DFT results

complex of hydrogen with silicon-site phosphorus close to where HfO2 meets (001)-oriented Si, distance from interface 1 8.5 Å, within Si, upper (001) face adjoining HfO2
functional: hybrid DFT (HSE06)
remark: one site in one model; the passivant doesn't stay bonded at the defect
net spin moment of the cell at charge +2: 0.00 μB

platinum adatom on a single layer of GaSe in vacuum, with no substrate
functional: hybrid DFT (HSE06)
remark: such sites, shapes and spins missed their lab check
total magnetic moment (spin only) in charge state -1: 1 μB
nearest-neighbour Pt–Ga distance in charge state -1: 2.38 angstrom
z(Pt) − z(outer atomic plane), charge state q = -1: 0.04 angstrom
Bader net charge on platinum in charge state -1: -0.46 e
total magnetic moment (spin only) in charge state -2: 0.0 μB
nearest-neighbour Pt–Se distance in charge state -2: 2.41 angstrom

O vacancy decorated with 2 F atoms near the (001) interface of monoclinic HfO2 on amorphous SiO2, d_int = 0.6 Å (in a-SiO2, from interface #1)
functional: hybrid DFT (HSE06)
remark: one site in one model
net spin moment of the cell at charge +2: 0.00 μB

interstitial H near the GeO2/Ge(001) interface, d = 0.3 Å from interface 2 into a-GeO2, bonding: 1 O (q = +1), 1 Ge (q = -1)
functional: hybrid DFT (HSE06)
remark: one site in one model; its rebonding leaves an atom further out short of a bond
net spin moment of the cell at charge 0: 1 μB
length of the shortest bond formed by the H atom, with Ge, charge state 0: 1.519 angstrom
IAO-based partial atomic charge on H at total charge 0: -0.01 e
highest Hirshfeld atomic spin density, on Ge, q = 0: 0.41 μB

O vacancy near the o-Hf0.5Zr0.5O2(100)/a-Al2O3 interface, z = 5.1 Å into a-Al2O3 (z = 0 at interface 1), bonding neighbors: 3 Al
functional: hybrid DFT (HSE06)
remark: one site in one model
net spin moment of the cell at charge +2: 0.00 μB
d_min(Al–Al) across the vacancy, q = +2: 3.15 angstrom

near-interface oxygen vacancy in a-La2O3/a-HfO2, z = 2.3 Å into a-HfO2 (z = 0 at interface 1), bonding neighbors: 3 Hf
functional: hybrid DFT (HSE06)
remark: one site in one model
net spin moment of the cell at charge 0: 0.00 μB
d_min(Hf–Hf) across the vacancy, q = 0: 3.22 angstrom

near-interface V_As in a pseudomorphic In0.5Ga0.5P/GaAs(001) heterostructure, 4.9 Å into the GaAs from interface 1, site bonded to 4 Ga
functional: hybrid DFT (HSE06)
remark: one site in one model
net spin moment of the cell at charge 0: 1 μB
d_min(Ga–Ga) across the vacancy, q = 0: 2.88 angstrom
highest Hirshfeld atomic spin density, on Ga, q = 0: 0.31 μB

Au on Si's site with added H near the interface of SiO2 on Si0.75Ge0.25(001) strained to Si, z = 3.6 Å into Si0.75Ge0.25, with z = 0 at interface 1
functional: hybrid DFT (HSE06)
remark: one site in one model
net spin moment of the cell at charge -2: 0.00 μB

Zn on Si's site near the interface of pseudomorphic Si0.75Ge0.25 on Si(001), 2.0 Å into the Si from interface 1, at a site bonded to 4 Si
functional: hybrid DFT (HSE06)
remark: one site in one model
net spin moment of the cell at charge -2: 0.00 μB
length of the shortest bond formed by the Zn atom, with Si, charge state -2: 2.351 angstrom
IAO-based partial atomic charge on Zn at total charge -2: 1.26 e

interstitial O near the HfO2/Ge(001) interface, 1.1 Å into the Ge from interface 1, the upper (001) face of Ge against HfO2, bonded to 2 Ge at charge +2, bonded to 1 Ge + 1 Hf at charge -2
functional: hybrid DFT (HSE06)
remark: one site in one model; its rebonding leaves an atom further out short of a bond; its depth differs with its charge
net spin moment of the cell at charge -1: 1 μB
length of the shortest bond formed by the O atom, with Ge, charge state -1: 1.738 angstrom
IAO-based partial atomic charge on O at total charge -1: -0.84 e
highest Hirshfeld atomic spin density, on Ge, q = -1: 0.34 μB

a Ga dangling bond (backed by three N) with added SH near the interface of HfO2 on GaN(0001), 0.7 Å into the GaN from interface 1, the Ga face, (0001), of GaN against HfO2
functional: hybrid DFT (HSE06)
remark: one site in one model; its depth differs with its charge
net spin moment of the cell at charge +1: 1 μB
highest Hirshfeld atomic spin density, on S, q = +1: 0.51 μB

Si vacancy near the Si3N4/Si(001) interface, 9.3 Å from interface 1 into the Si, bonded to 4 Si atoms
functional: hybrid DFT (HSE06)
remark: one site in one model
net spin moment of the cell at charge 0: 0.00 μB
d_min(Si–Si) across the vacancy, q = 0: 2.89 angstrom

an adatom of Al on the Se face on free-standing monolayer MoSSe (Janus 2H)
functional: hybrid DFT (HSE06)
remark: the spin is unsure; may be a broken-symmetry spin state; such sites, shapes and spins missed their lab check
total magnetic moment (spin only) in charge state -1: 0.0 μB

near-interface C_O plus H in an a-HfO2/a-InGaZnO4 stack, d_int = 3.1 Å (in a-InGaZnO4, from interface #1)
functional: hybrid DFT (HSE06)
remark: one site in one model; the passivant doesn't stay bonded at the defect
net spin moment of the cell at charge -1: 0.00 μB

O_i point defect near the interface of a-Al2O3 on a-In3GaZn2O8, 7.3 Å into amorphous In3GaZn2O8 from interface 2, bonded to 1 In + 1 O + 1 Zn at charge +2 and to 2 In + 2 Zn at charge -2
functional: hybrid DFT (HSE06)
remark: one site in one model
net spin moment of the cell at charge 0: 0.00 μB
minimum bond length at the O atom (O–O bond), charge state 0: 1.448 angstrom
IAO-based partial atomic charge on O at total charge 0: -0.55 e

gallium vacancy near the interface of Al2O3 with the (110) surface of In0.5Ga0.5As, 1.0 Å deep in In0.5Ga0.5As, measured from interface 1 (upper (110) face of In0.5Ga0.5As against Al2O3), 3 As + 1 O neighbours
functional: hybrid DFT (HSE06)
remark: one site in one model; the defect moves or rebonds away from this site
net spin moment of the cell at charge +2: 1 μB
d_min(As–As) across the vacancy, q = +2: 2.43 angstrom
highest Hirshfeld atomic spin density, on As, q = +2: 0.62 μB